Calculations on the (100) surface of Li2Si4O9 (Pmc21) with r²SCAN+rVV10 yield a semilocal ionization energy of 6.97 eV and a depth of the conduction band minimum below the vacuum level in semilocal DFT of 1.02 eV. Calculations on the (210) surface of MgB4 (Pnma) with r²SCAN+rVV10 (remark: about 1.6 eV less on a face of like energy) yield a semilocal ionization energy of 3.82 eV and a depth of the conduction band minimum below the vacuum level in semilocal DFT of 3.38 eV. With r²SCAN+rVV10, we obtain for BiHgF8(0 1 1) (P-1) (remark: a learned potential puts a cut that couldn't be used 0.08 J/m² lower) a semilocal ionization energy of 9.79 eV and a depth of the conduction band minimum below the vacuum level in semilocal DFT of 8.00 eV. Calculations on PbThO4(1 0 0) (P2_1/c) with r²SCAN+rVV10 (remark: about 1.0 eV more on a face of like energy) yield a semilocal ionization energy of 6.02 eV and a depth of the conduction band minimum below the vacuum level in semilocal DFT of 4.36 eV. Calculations on Cr2Ge3O12(1 0 0) (C2/c) with r²SCAN+rVV10 yield a semilocal ionization energy of 8.33 eV and a depth of the conduction band minimum below the vacuum level in semilocal DFT of 6.89 eV. With r²SCAN+rVV10, we obtain for Tl2Si2O7(1 1 0) (C2/m) a semilocal ionization energy of 7.24 eV and a depth of the conduction band minimum below the vacuum level in semilocal DFT of 5.60 eV. Calculations on CsAgS(0 0 1) (P4/nmm) with r²SCAN+rVV10 yield a semilocal ionization energy of 1.59 eV and a depth of the conduction band minimum below the vacuum level in semilocal DFT of 0.18 eV. Calculations on MgNiIn4Al4F30(1 -1 0) (P-1) with r²SCAN+rVV10 (remark: about 0.7 eV more on a face of like energy) yield a semilocal ionization energy of 9.15 eV and a depth of the conduction band minimum below the vacuum level in semilocal DFT of 8.48 eV. With r²SCAN+rVV10, we obtain for CsLi2AlAs2(0 1 0) (Ibam) a semilocal ionization energy of 1.24 eV and a depth of the conduction band minimum below the vacuum level in semilocal DFT of -0.54 eV. With r²SCAN+rVV10, we obtain for BaSr2Si3N6(1 0 0) (P2_1/c) a semilocal ionization energy of 1.37 eV and a depth of the conduction band minimum below the vacuum level in semilocal DFT of -1.91 eV. With r²SCAN, we obtain for CsLaTh2O6(0 1 0) (P2_1/m) (atoms: as cut) a semilocal ionization energy of 4.43 eV and a depth of the conduction band minimum below the vacuum level in semilocal DFT of 0.92 eV. Calculations on ferroelectric LiTaO3(11-20) (against: InP) with r²SCAN+rVV10 (remark: a learned potential puts a cut that couldn't be used 0.36 J/m² lower) yield a semilocal ionization energy of 8.30 eV and a depth of the conduction band minimum below the vacuum level in semilocal DFT of 3.96 eV.